{"formula": "Ir2Co", "sg": "C2/m, no. 12", "case": "(100) slab, 18.6 Å film", "xc": "DFT (PBEsol)", "surface energy [J/m²]": 3.31}
{"formula": "Rb", "sg": "I4/mmm, no. 139", "case": "(001) slab, 16.0 Å film", "xc": "MACE-MPA-0 (machine-learned potential)", "remark": "doubtful", "surface energy [J/m²]": 0.05}
{"formula": "SrAl", "sg": "R-3m", "case": "(11-20) surface, 11.2 Å film", "xc": "r2SCAN meta-GGA", "surface energy [J/m²]": 0.73}
{"formula": "Si3CSn2", "sg": "Cm, no. 8", "case": "(010) slab, 7.7 Å film", "xc": "MS1", "remark": "doubtful: it includes the strain energy of another functional's geometry", "surface energy [J/m²]": 1.17}
{"formula": "CaMnF6", "sg": "C2/m, no. 12", "case": "(100) slab, 7.8 Å film", "xc": "r2SCAN meta-GGA", "surface energy [J/m²]": 0.32}
{"formula": "monoclinic PbSeO4", "case": "(001) slab, 10.5 Å film", "xc": "HSE06 hybrid DFT", "surface energy [J/m²]": 0.21}
{"formula": "AgCuAl2S4", "sg": "I-42m", "case": "(100) surface, 13.3 Å film", "xc": "PET-MAD-S 1.6+D3(BJ) (machine-learned potential)", "surface energy [J/m²]": 1.41}
{"formula": "LiTaIrAl", "sg": "F-43m, no. 216", "case": "(110) slab, 19.4 Å film", "xc": "r2SCAN meta-GGA", "surface energy [J/m²]": 2.47}
{"formula": "CoPdSi", "sg": "P4/nmm, no. 129", "case": "(100) slab, 14.0 Å film", "xc": "DFT (PBEsol)", "surface energy [J/m²]": 2.25}
{"formula": "Sn3Ge4C", "sg": "P3m1, no. 156", "case": "(11-20) slab, 10.1 Å film", "xc": "DFT (PBEsol)", "surface energy [J/m²]": 0.56}
{"formula": "ThS2", "sg": "Fm-3m", "case": "(111) surface, 11.4 Å film", "xc": "HSE06 hybrid DFT", "surface energy [J/m²]": 0.48}
{"formula": "Zr4AgZn", "sg": "P4/mmm, no. 123", "case": "(110) slab, 9.2 Å film", "xc": "DFT (PBEsol)", "surface energy [J/m²]": 1.81}